DFT results

When a neutral Mo-on-W antisite defect (MoW) (site 1 of 2) in NbW₂MoSe₈ (Pmm2) (24-atom simulation cell) is calculated with PBE+D3(BJ) (remark: doubtful), the electronic DOS in a window of about ±0.4 eV centered on the Fermi energy is 0.275 states/eV per atom.